DFT results

Q: What does rev-vdW-DF2//r2SCAN+rVV10 give for the etch step (*Si)3SiCl + H2O(g) → (*Si)2SiCl(OH) + *SiH (H2O breaking the Si-Si back bond) on H-Si(111) surface with each top Si atom singly terminated (in-plane cell area of 1.15 nm²) (remark: r2SCAN+rVV10 missed its lab check on barriers)?
A: The activation barrier (from the adsorbed state) is 1.93 eV, the transition-state energy (relative to the separated reactants) is 1.78 eV and the reverse barrier is 1.66 eV.

Task: estimate the rev-vdW-DF2//r2SCAN+rVV10 result for the reaction Hf-O-H* + Zr(NMe2)4 → Hf-O-Zr(NMe2)3* + HNMe2 (next cycle's ligand exchange; following O-H* + HfCl4 → O-HfCl3* + HCl and then O-HfCl3* + H2O → O-HfCl2(OH)* + HCl and then O-HfCl2(OH)* + H2O → O-HfCl(OH)2* + HCl and then O-HfCl(OH)2* + H2O → O-Hf(OH)3* + HCl; the grafted Hf is bonded to one O and one OH of the surface) on silanol-terminated SiO2(101) in the α-cristobalite structure, αOH = 4.9 OH/nm² (single silanols only) (surface supercell of 1.63 nm²) (remark: r2SCAN+rVV10 missed its lab check on barriers).
Answer: activation barrier (from the adsorbed state) 0.14 eV, transition-state energy (relative to the separated reactants) -1.67 eV, reverse barrier (from the adsorbed products) 0.94 eV and overall barrier (largest rise from any state to a later one, desorption included) 1.25 eV

Task: estimate the rev-vdW-DF2//r2SCAN+rVV10 result for the etch step SOCl2(g) → Cl (on 3 Mo) + SOCl (near the surface, with no covalent bond to it) (SOCl2 breaking its S-Cl bond) on monolayer MoS2, with one top S in 16 missing (in-plane cell area of 1.40 nm²) (remark: not checked against measurements; the path was followed in a higher electronic state).
Answer: activation barrier (from the adsorbed state) 0.12 eV, transition-state energy (relative to the separated reactants) -0.28 eV, reverse barrier 0.80 eV and overall barrier (largest rise from any state to a later one) 0.12 eV

Task: estimate the rev-vdW-DF2//r2SCAN+rVV10 result for the reaction AsH3(g) → AsH2* + H* (dissociative adsorption; AsH2 goes to the Si atom and H to the Sn atom) at the two atoms of one dimer (bare Si and bare Sn) on bare silicon (001) wafer surface, 2×1 reconstructed (surface supercell of 2.36 nm²) (remark: r2SCAN+rVV10 missed its lab check on barriers; a lower path may exist).
Answer: activation barrier (from the adsorbed state) 0.92 eV, transition-state energy (relative to the separated reactants) -0.05 eV and reverse barrier 1.38 eV

Task: estimate the r2SCAN+rVV10 result for the reaction N-H* + N-SiH2I* → (N)2SiH2* + HI (later ligand exchange; following N-H* + SiH2I2 → N-SiH2I* + HI; the grafted Si is bonded to one NH of the surface) on β-Si3N4(0001) with 6.0 NH2 and 6.0 NH per nm² (1.50 nm² cell) (remark: this method missed its lab check on barriers).
Answer: activation barrier 0.74 eV, reverse barrier (from the adsorbed products) 0.72 eV and overall barrier (largest rise from any state to a later one, desorption included) 1.08 eV

Task: estimate the HSE06-D3(BJ)//r2SCAN+rVV10 with a ωB97M-V cluster correction result for the etch step (*Ge)2(*GeH)Si(OH) + H2O(g) + H2O(g) → (*Ge)(*GeH)Si(OH)2 + *GeH + H2O(g) (H2O breaking the Si-Ge back bond, with a second H2O as the proton's relay) on H-terminated Si0.5Ge0.5(100)-(2×1) with one H per dimer atom (at the Si atom initially bonded to one O (1.66 Å) and three Ge (2.39, 2.39, 2.46 Å), 2.39 Å bond cleaved, 1.22 nm² surface cell) (remark: r2SCAN+rVV10 missed its lab check on barriers; one random arrangement of the alloy).
Answer: activation barrier (from the adsorbed state) 1.60 eV, transition-state energy (relative to the separated reactants) 0.71 eV and reverse barrier (from the adsorbed products) 1.45 eV

Q: What does r2SCAN+rVV10 give for the ligand transfer O* + PCl3 → O-PCl2* + Cl*, which hands Cl to a top Ga atom (originally bonded to 3 O) on bare (010) surface of β-Ga2O3 (cell area 1.37 nm²) (remark: not checked against measurements; no saddle was found; the barrier from the intact adsorbed state is unknown; the surface is metastable, as it has a lower form)?
A: The activation barrier (from the start of the path) is 0.00 eV.

Q: What does r2SCAN+rVV10 give for the reaction SiH4(g) → SiH3* + H* (dissociative adsorption) at the two atoms of one dimer (bare Si and bare Si) on clean (001)-oriented Si0.75Ge0.25 surface with a 2×1 surface unit cell (surface supercell of 2.41 nm²) (remark: this method missed its lab check on barriers; one random arrangement of the alloy)?
A: The activation barrier (from the adsorbed state) is 0.27 eV, the transition-state energy (relative to the separated reactants) is -0.14 eV, the reverse barrier is 2.08 eV and the overall barrier (largest rise from any state to a later one) is 0.27 eV.

Task: estimate the rev-vdW-DF2//r2SCAN+rVV10 result for the reaction NH3(g) + C2H5* → NH2* + C2H6(g) (exchange with a surface group; the molecule's H atom bonds to the surface group's C atom, and the rest of the molecule stays on the surface) at a surface Ga atom on GaN(0001) with co-adsorbed H on surrounding sites (0.75 ML H coverage, H on an adjacent Ga, 1.05 nm² surface cell) (remark: not checked against measurements).
Answer: activation barrier (from the adsorbed state) 1.78 eV, transition-state energy (relative to the separated reactants) 0.07 eV and reverse barrier (from the adsorbed products) 1.07 eV

Task: estimate the r2SCAN+rVV10 result for the reaction SiH3Cl(g) → SiH3* + Cl* (dissociative adsorption) at the two atoms of one dimer (bare Ge and bare Ge) on otherwise H-covered Ge(001)-2×1 (2.56 nm² cell) (remark: this method missed its lab check on barriers).
Answer: activation barrier (from the adsorbed state) 0.36 eV, transition-state energy (relative to the separated reactants) -0.03 eV, reverse barrier 1.59 eV and overall barrier (largest rise from any state to a later one) 0.36 eV

Task: estimate the optB88-vdW//r2SCAN+rVV10 result for the reaction Mo(MeCp)(CO)2(NO) → O* + C8H7MoNO2* (Mo(MeCp)(CO)2(NO) = dicarbonyl(methylcyclopentadienyl)(nitrosyl)molybdenum) at a full inhibitor layer of acetic acid (bound by AcOH → C2H3O2* + ½ H2; 5.6 per nm²), less one molecule per cell, on TiN(100) (clean surface) (supercell area of 1.78 nm²) (remark: not checked against measurements; its electronic state is in doubt).
Answer: activation barrier (from the adsorbed state) 0.48 eV and reaction energy (from the separated reactants to the adsorbed products) -2.56 eV

Task: estimate the ωB97M-V//r2SCAN+rVV10 result for the reaction O-H* + RuCpEt(CO)2 → O-Ru(C5H5)(CO)2* + C2H6 (RuCpEt(CO)2 = dicarbonyl(cyclopentadienyl)(ethyl)ruthenium) on amorphous Ta2O5 with 4.7 OH per nm² (1.27 nm² cell) (remark: r2SCAN+rVV10 missed its lab check on barriers; one patch of a glass that a learned potential made; the slab has a lower form).
Answer: activation barrier (from the adsorbed state) 1.19 eV and transition-state energy (relative to the separated reactants) -0.01 eV